Calculated properties

Task: estimate the harmonic transition-state theory on r²SCAN+rVV10//rev-vdW-DF2 result for SiI2OCH(CH2N(CH3)2)(CH3)_ad → SiIOCH(CH2N(CH3)2)(CH3)_ad + I_ad on NiSi2(111) (Si termination) (remark: the same calculation in rev-vdW-DF2 missed its lab check on barriers).
Answer: log10 of the forward rate coefficient in s⁻¹ at 200 °C 5.2, log10 of the forward rate coefficient in s⁻¹ at 300 °C 6.6, log10 of the forward rate coefficient in s⁻¹ at 400 °C 7.5 and log10 of the site-normalized backward rate constant in s⁻¹ at unit coverages, 300 °C 6.6

Q: What does harmonic transition-state theory on optB88-vdW//rev-vdW-DF2 give for the decomposition of surface-bound MoO2(C2H5)I to surface-bound MoO2(C2H4)I and hydrogen adatom on Mo(110) (remark: the same calculation in rev-vdW-DF2 missed its lab check on barriers)?
A: The log10 of the forward rate coefficient in s⁻¹ at 200 °C is 6.6, the log10 of the forward rate coefficient in s⁻¹ at 300 °C is 7.6, the log10 of the forward rate coefficient in s⁻¹ at 400 °C is 8.3 and the log10 of the site-normalized backward rate constant in s⁻¹ at unit coverages, 300 °C is 2.8.

Task: estimate the harmonic transition-state theory on r²SCAN+rVV10//rev-vdW-DF2 result for Ru(C2H5)(CO)2* → Ru(C2H5)(CO)* + CO* on Ru(10-11) (remark: the same calculation in rev-vdW-DF2 missed its lab check on barriers).
Answer: log10 of the forward rate coefficient in s⁻¹ at 200 °C 11.6, log10 of the forward rate coefficient in s⁻¹ at 300 °C 11.8, log10 of the forward rate coefficient in s⁻¹ at 400 °C 11.9 and log10 of the site-normalized backward rate constant in s⁻¹ at unit coverages, 300 °C 10.0

Task: estimate the harmonic transition-state theory on rev-vdW-DF2 result for the reaction H2* + Br* → HBr* + H* on Si-terminated C49-TiSi2(021) (axes a < c < b) (remark: this method missed its lab check on barriers).
Answer: log10 of the forward rate coefficient in s⁻¹ per surface site at 200 °C, for unit coverages of the reactants -5.0, log10 of the forward rate coefficient in s⁻¹ per surface site at 300 °C, for unit coverages of the reactants -2.5, log10 of the forward rate coefficient in s⁻¹ per surface site at 400 °C, for unit coverages of the reactants -0.7 and log10 of the site-normalized backward rate constant in s⁻¹ at unit coverages, 300 °C 8.7

Q: What does harmonic transition-state theory on rev-vdW-DF2 give for AlH(acac)* → AlH* + acac* on Rh(111) (acac: acetylacetonate) (remark: this method missed its lab check on barriers)?
A: The log10 of the forward rate coefficient in s⁻¹ at 200 °C is -5.9, the log10 of the forward rate coefficient in s⁻¹ at 300 °C is -2.9, the log10 of the forward rate coefficient in s⁻¹ at 400 °C is -0.8 and the log10 of the site-normalized backward rate constant in s⁻¹ at unit coverages, 300 °C is 10.6.

Task: estimate the harmonic transition-state theory on optB88-vdW//rev-vdW-DF2 result for Co(CH2CHCH2)* + O* → Co(CH2CHCH)* + OH* on Co(0001) (remark: the same calculation in rev-vdW-DF2 missed its lab check on barriers).
Answer: log10 of the forward rate coefficient in s⁻¹ per surface site at 200 °C, for unit coverages of the reactants 1.3, log10 of the forward rate coefficient in s⁻¹ per surface site at 300 °C, for unit coverages of the reactants 3.4, log10 of the forward rate coefficient in s⁻¹ per surface site at 400 °C, for unit coverages of the reactants 4.9 and log10 of the site-normalized backward rate constant in s⁻¹ at unit coverages, 300 °C 5.7

Task: estimate the harmonic transition-state theory on RPBE//rev-vdW-DF2 result for Si3H8* → SiH3SiH2* + SiH3* on Si-terminated CoSi2(111) with 16.1 preadsorbed Si atoms/nm² (in-plane cell area 1.12 nm²) (remark: the reactant is unbound in this method, so this means little).
Answer: log10 of the forward rate coefficient in s⁻¹ at 200 °C 0.2, log10 of the forward rate coefficient in s⁻¹ at 300 °C 2.3 and log10 of the forward rate coefficient in s⁻¹ at 400 °C 3.7

Q: What does harmonic transition-state theory on r²SCAN+rVV10//rev-vdW-DF2 give for the formation of Mo(NH2)F4* and H* from Mo(NH3)F4* on the Mo/N-terminated β-Mo2N(001) slab (remark: the same calculation in rev-vdW-DF2 missed its lab check on barriers; may include the slab's own magnetism)?
A: The log10 of the forward rate coefficient in s⁻¹ at 200 °C is 1.3, the log10 of the forward rate coefficient in s⁻¹ at 300 °C is 3.2, the log10 of the forward rate coefficient in s⁻¹ at 400 °C is 4.5 and the log10 of the site-normalized backward rate constant in s⁻¹ at unit coverages, 300 °C is -0.7.

Task: estimate the harmonic transition-state theory on rev-vdW-DF2 result for the decomposition of surface-bound SiH2Cl to surface-bound SiH2 and chlorine adatom on Ni(111) (remark: this method missed its lab check on barriers).
Answer: log10 of the forward rate coefficient in s⁻¹ at 200 °C 9.1, log10 of the forward rate coefficient in s⁻¹ at 300 °C 9.7, log10 of the forward rate coefficient in s⁻¹ at 400 °C 10.0 and log10 of the site-normalized backward rate constant in s⁻¹ at unit coverages, 300 °C 7.9

Task: estimate the harmonic transition-state theory on optB88-vdW//rev-vdW-DF2 result for the reaction cyclo[C(CHCH)CHCHCHCH]* → cyclo[C(CHCH)CCHCHCH]* + H* on Ir(211) (remark: the same calculation in rev-vdW-DF2 missed its lab check on barriers).
Answer: log10 of the forward rate coefficient in s⁻¹ at 200 °C 4.7, log10 of the forward rate coefficient in s⁻¹ at 300 °C 6.2, log10 of the forward rate coefficient in s⁻¹ at 400 °C 7.3 and log10 of the site-normalized backward rate constant in s⁻¹ at unit coverages, 300 °C 3.9

Q: What does harmonic transition-state theory on optB88-vdW//rev-vdW-DF2 give for W(CH3)2* → W(CH3)* + CH3* on W(110) (remark: the same calculation in rev-vdW-DF2 missed its lab check on barriers)?
A: The log10 of the forward rate coefficient in s⁻¹ at 200 °C is 5.5, the log10 of the forward rate coefficient in s⁻¹ at 300 °C is 6.8, the log10 of the forward rate coefficient in s⁻¹ at 400 °C is 7.7 and the log10 of the site-normalized backward rate constant in s⁻¹ at unit coverages, 300 °C is 7.6.

Task: estimate the harmonic transition-state theory on RPBE//rev-vdW-DF2 result for the decomposition of chemisorbed or physisorbed CH3I to surface-bound CH3 and I on Al/Ni-terminated NiAl(110).
Answer: log10 of the forward rate coefficient in s⁻¹ at 200 °C 8.5, log10 of the forward rate coefficient in s⁻¹ at 300 °C 9.4, log10 of the forward rate coefficient in s⁻¹ at 400 °C 10.1, log10 of the site-normalized backward rate constant in s⁻¹ at unit coverages, 300 °C 4.2 and log10 γ at 300 °C, γ = reaction probability per gas-surface collision -6.7

Q: What does harmonic transition-state theory on rev-vdW-DF2 give for the reaction cyclo[CH(SiH3)CHCHCHCH]* → (Cp)* + SiH3* on Ni/Si-terminated NiSi(111) (remark: this method missed its lab check on barriers; a much lower path may exist; the saddle is mainly another motion than the bond's breaking)?
A: The log10 of the forward rate coefficient in s⁻¹ at 200 °C is -2.7, the log10 of the forward rate coefficient in s⁻¹ at 300 °C is 0.0, the log10 of the forward rate coefficient in s⁻¹ at 400 °C is 2.0, the log10 of the site-normalized backward rate constant in s⁻¹ at unit coverages, 300 °C is -7.8 and the log10 γ at 300 °C, γ = reaction probability per gas-surface collision is -3.6.

Task: estimate the harmonic transition-state theory on optB88-vdW//rev-vdW-DF2 result for SiCl3CH3(ads) → SiCl2CH3(ads) + Cl(ads) on Ni-terminated δ-Ni2Si(100) (axes b < a < c) (remark: the same calculation in rev-vdW-DF2 missed its lab check on barriers).
Answer: log10 of the forward rate coefficient in s⁻¹ at 200 °C 6.1, log10 of the forward rate coefficient in s⁻¹ at 300 °C 7.2, log10 of the forward rate coefficient in s⁻¹ at 400 °C 7.9, log10 of the site-normalized backward rate constant in s⁻¹ at unit coverages, 300 °C 0.2 and log10 γ at 300 °C, γ = reaction probability per gas-surface collision -0.5

Q: What does harmonic transition-state theory on optB88-vdW//rev-vdW-DF2 give for the reaction CH2CHCH2O* → CH2CHCH2* + O* on Cu(111) (remark: the same calculation in rev-vdW-DF2 missed its lab check on barriers)?
A: The log10 of the forward rate coefficient in s⁻¹ at 200 °C is 5.7, the log10 of the forward rate coefficient in s⁻¹ at 300 °C is 7.0, the log10 of the forward rate coefficient in s⁻¹ at 400 °C is 7.9 and the log10 of the site-normalized backward rate constant in s⁻¹ at unit coverages, 300 °C is 8.4.

Q: What does harmonic transition-state theory on RPBE//rev-vdW-DF2 give for the Ir(PF3)3* → Ir(PF3)2* + PF3* step on the Si-terminated IrSi(011) surface, indexed with b < a < c (remark: the saddle has no imaginary mode on a rigid slab)?
A: The log10 of the forward rate coefficient in s⁻¹ at 200 °C is 4.6, the log10 of the forward rate coefficient in s⁻¹ at 300 °C is 6.0, the log10 of the forward rate coefficient in s⁻¹ at 400 °C is 7.0 and the log10 of the site-normalized backward rate constant in s⁻¹ at unit coverages, 300 °C is 3.5.